DFT results

## Li2MoSe4 (Fd-3m)
vdW-DF-C09 results
lowest zone-centre optic mode frequency (negative when imaginary): 59.82 cm^-1

## ScZr4TiSi4 (P4/m)
GGA-PBEsol results
lowest zone-centre optic mode frequency (negative when imaginary): 128.6 cm^-1

## indium(II) sulfide (InS), 2D sheet
SevenNet-l3i5 (machine-learned potential) results
lowest zone-centre optic mode frequency (negative when imaginary): 35.32 cm^-1

## BaRhPO6 (P-31c)
MACE-MPA-0 (machine-learned potential) results
lowest zone-centre optic mode frequency (negative when imaginary): 56.84 cm^-1

## Sn₄S₃Te (No. 65)
PET-MAD-S 1.6 (machine-learned potential) results
lowest zone-centre optic mode frequency (negative when imaginary): -116.1 cm^-1

## In₂Zr₂Se₃S₃ (No. 6)
GGA-PBEsol results
lowest zone-centre optic mode frequency (negative when imaginary): 49.28 cm^-1

## C₂H₄N₂S₂ (No. 14)
HSE06+D3(BJ) results
lowest zone-centre optic mode frequency (negative when imaginary): 47.95 cm^-1

## HfZr2TiO8 (C222), +1.5% biaxial strain in the (010) plane
GGA-PBEsol results
lowest zone-centre optic mode frequency (negative when imaginary): 109.2 cm^-1
relative permittivity ε_r (electronic contribution, averaged over directions): 4.903
direction-averaged n(0): 2.214

## TiRh₃B (No. 221)
PET-MAD-S 1.6 (machine-learned potential) results
lowest zone-centre optic mode frequency (negative when imaginary): 82.92 cm^-1

## Fe₇Co₅PtNi (No. 99)
PET-OMat-S (machine-learned potential) results
lowest zone-centre optic mode frequency (negative when imaginary): 49.08 cm^-1

## Sc₃Hf₂TaRu₆ (No. 65)
GGA-PBEsol results
lowest zone-centre optic mode frequency (negative when imaginary): 104.1 cm^-1

## carbon dioxide (CO₂) (No. 167), under 2 GPa
rVV10 results
lowest zone-centre optic mode frequency (negative when imaginary): 47.81 cm^-1

## UCoGa₅ (No. 123)
HSE results
lowest zone-centre optic mode frequency (negative when imaginary): 107.9 cm^-1

## C8H6I4 (P-1), at 3 GPa
r2SCAN+D3(BJ) results
lowest zone-centre optic mode frequency (negative when imaginary): 34.04 cm^-1

## GaBiO₄ (No. 65)
WC results
lowest zone-centre optic mode frequency (negative when imaginary): 14.40 cm^-1

## Cs₃NbSe₂Te₂ (No. 42)
PET-OMat-S (machine-learned potential) results
lowest zone-centre optic mode frequency (negative when imaginary): 22.59 cm^-1